| Formula | Symmetry | experimental value | Theory | Modulus of rigidity (G) [GPa] | Elastic modulus [GPa] | Poisson ratio | Mass per unit volume [g cm⁻³] | Bulk modulus (K) [GPa] | Universal anisotropy |
|---|---|---|---|---|---|---|---|---|---|
| Nb2CrPt9 | P4/mmm | - | DFT-r2SCAN | 104 | 275 | 0.32 | 17.8 | 249 | 0.40 |
| Cd1 Pt2 Zn1 | P4/mmm | - | DFT-r2SCAN | 62.5 | 168 | 0.34 | 15.2 | 176 | 0.35 |
| As1 Cd2 Ge2 P3 | C2 | - | DFT-r2SCAN | 36.8 | 93.9 | 0.28 | 4.83 | 70.5 | 0.67 |
| Cd1 Cs1 Sm1 Te3 | Cmcm | density = 5.689 g/cm³ (orthorhombic, calculated from X-ray cell) | r2SCAN+rVV10 | 13.7 | 33.9 | 0.23 | 5.71 | 19.9 | 1.2 |
| S1 Sc4 Te5 | C2/m | - | r2SCAN+rVV10 | 26.1 | 65.0 | 0.25 | 5.11 | 42.5 | 0.18 |
| Ba4 Pd3 Zn1 | Pmm2 | - | DFT-r2SCAN | 11.3 | 29.8 | 0.32 | 6.04 | 26.5 | 0.37 |
| MgIn2SnO6 | R3 | - | DFT-r2SCAN | 76.8 | 199 | 0.30 | 6.51 | 161 | 0.15 |
| Fe4 Ni1 Ti5 | P4/mmm | - | DFT-r2SCAN | 76.1 | 190 | 0.25 | 6.60 | 124 | 0.09 |